compound, symmetry, theory, result
rhombohedral BiGaAu2, "R-3m, #166", DFT (r2SCAN), "abs. cross section per particle volume (small sphere in water, 400–700 nm) 11 μm²/μm³; abs. cross section per particle volume (small sphere in water, 700–1350 nm) 2.0 μm²/μm³"
tetragonal AgIrMg2, "P4/mmm, #123", DFT (r2SCAN), calculated VBM–CBM gap 0.00 eV
trigonal HfSc2N3, "P-3m1, #164", DFT (r2SCAN), mean atomic volume 11.4 Å³ per atom
orthorhombic CuPt3Ca4, "Pmm2, #25", DFT (r2SCAN), DOS at EF 0.27 per eV per atom